First-principles data

| formula | space group | method | result |
|---|---|---|---|
| La₃AgGeS₇ | No. 173 | r2SCAN | mean Bader charge (Ag) 0.25 e; mean Bader charge (La) 1.95 e; mean Bader charge (Ge) 1.44 e; mean Bader charge (S) -1.08 e |
| YCo₃ | No. 166 | r2SCAN | colour CIELAB (L*) 81; colour CIELAB (a*) 0.00; colour CIELAB (b*) 0.00; colour CIELAB (C*) 0.00 |